Crystal & Case & Theory & Remark & EB(Zr 3d5/2) (adsorbate-free surface E_vac = 0, calibrated to one experimental line) [eV] \\
\hline
amorphous Al2O3 with 7.2 OH per nm² & Zr atom (in C12H33N4Zr; bonded to 4 N, and to O of the surface) of reacted Zr(NEtMe)4 (turned into C12H33N4Zr (with H from the slab, on O)), coverage 0.45 per nm² & HSE06 ΔSCF on r2SCAN+rVV10 geometries & its lab check passed, but had no case like this; one small patch, and a learned potential made the glass; the surface is metastable, as it has a lower form; its calibration, in a metal, may not carry over; other products may be lower; less sure for a transition metal in a compound & 185.77 \\
bare (-111) surface of monoclinic ZrO2 & surface Zr atom (bonded to H and 6 O; 0.9 Å below the adsorbate-free surface's top heavy atom; one of 2 alike) beside intact adsorbed SiH4, coverage 0.75 × 10¹⁴ cm⁻² & PBEsol ΔSCF on r2SCAN+rVV10 geometries & its lab check passed, but had no case like this; its calibration, in a metal, may not carry over; at best metastable, as a reacted form is lower; less sure for a transition metal in a compound & 186.25 \\